[ωB97M-V/SMD//B3LYP-D4 with no outer waters] aqueous half-reaction [TiOCl2(OH)2]²⁻ + H2O + H⁺ + e⁻ ⇌ [TiCl2(OH)3(H2O)]²⁻ (remark: this method missed its lab check; the method's mean absolute error on like measurements is 0.49 V): standard reduction potential vs. SHE = -0.37 V